1. cubic antiperovskite OPbSr3, (110) plane strained biaxially by -1%: GGA-PBEsol energy relative to the unstrained cell 1.846 meV/atom, mean in-plane stress, positive in tension -1.131 GPa
2. Ca2Ni2Rh (Immm): WC density of states within about 0.2 eV of the Fermi level 0.667 states/eV per atom
3. AlRhRu (Cmcm), in the RuCoAl lattice: r²SCAN mean distance to the nearest neighbour 2.475 Å, mean distance from the Rh site to its 14 nearest neighbours 2.727 Å
4. AlAs5Ga2In2 (I-4m2), (001) plane strained biaxially by -0.8%: PET-OMat-S (machine-learned potential) volume 25.8 Å³/atom